Simulation summary

## amorphous ternary oxide containing gallium and zinc in a mole ratio of 5 to 1, Ga atom (bonded to 4 O; 3.62 Å from the defect) at interstitial H (charge -1; as H on metal; nearest metals Ga at 1.6 Å, Ga at 1.6 Å, Ga at 2.9 Å, Ga at 3.0 Å and Ga at 3.3 Å)
r2SCAN meta-GGA results
remark: not checked against measurements; a learned potential made the glass; usually not the lowest form at this charge; without the cell's charged background, about 0.2 eV higher per unit of positive charge; with the core hole its sign may differ
initial-state Ga 1s binding-energy shift (relative to its element's mean in the defect-free film): 0.10 eV
initial-state Ga 1s binding-energy shift (relative to the same atom without the defect): 0.02 eV

## amorphous Ga2O3, Ga atom (with a share of the trapped electrons; neighbours O at 1.87, 1.87 and 1.92 Å; nearest metal Ga at 2.33 Å; 2.49 Å from the defect) at interstitial H (charge -1; as a hydroxyl; nearest metals Ga at 2.5 Å, Ga at 2.5 Å, Ga at 2.8 Å, Ga at 2.9 Å and Ga at 3.1 Å)
r2SCAN meta-GGA results
remark: not checked against measurements; a learned potential made the glass; metals trap two of the electrons; without the cell's charged background, about 0.2 eV higher per unit of positive charge; with the core hole its sign may differ
initial-state Ga 1s binding-energy shift (relative to its element's mean in the defect-free film): -0.34 eV
initial-state Ga 1s binding-energy shift (relative to the same atom without the defect): -0.51 eV

## amorphous ternary oxide containing indium and gallium in a mole ratio of 1 to 5, Ga atom (bonded to 5 O; 3.53 Å from the defect) at interstitial H (charge -1; as H on metal; nearest metals Ga at 1.9 Å, In at 1.9 Å, Ga at 3.0 Å, Ga at 3.2 Å and Ga at 3.5 Å)
r2SCAN meta-GGA results
remark: not checked against measurements; a learned potential made the glass; usually not the lowest form at this charge; without the cell's charged background, about 0.2 eV higher per unit of positive charge; with the core hole its sign may differ
initial-state Ga 1s binding-energy shift (relative to its element's mean in the defect-free film): 0.01 eV
initial-state Ga 1s binding-energy shift (relative to the same atom without the defect): 0.20 eV

## amorphous ternary oxide containing gallium and zinc in a mole ratio of 2 to 1, Ga atom (bonded to 4 O; 3.28 Å from the defect) at interstitial H (charge -1; as H on metal; nearest metals Ga at 1.5 Å, Ga at 3.3 Å, Zn at 3.3 Å, Ga at 3.3 Å and Ga at 3.4 Å)
r2SCAN meta-GGA results
remark: not checked against measurements; a learned potential made the glass; usually not the lowest form at this charge; includes a lasting rearrangement of the glass; without the cell's charged background, about 0.2 eV higher per unit of positive charge; with the core hole its sign may differ
initial-state Ga 1s binding-energy shift (relative to its element's mean in the defect-free film): -0.30 eV
initial-state Ga 1s binding-energy shift (relative to the same atom without the defect): -0.01 eV